Computed values

- LiInS2 (space group Pna21): DFT (r2SCAN) d_NN(Li–S) 2.44 Å, d_NN(In–S) 2.47 Å
- La3Ga5NbO14 (space group C2): DFT (r2SCAN) d_NN(Ga–O) 1.81 Å, d_NN(Nb–O) 2.00 Å, d_NN(La–O) 2.41 Å
- dittmarite-type KNiPO4·H2O: r2SCAN+U d_NN(H–O) 0.98 Å, d_NN(P–O) 1.52 Å, d_NN(Ni–O) 2.02 Å, d_NN(K–O) 2.67 Å
- ZnSnAsP (space group R3m): DFT (r2SCAN) d_NN(Zn–P) 2.38 Å, d_NN(Sn–P) 2.47 Å, d_NN(Zn–As) 2.62 Å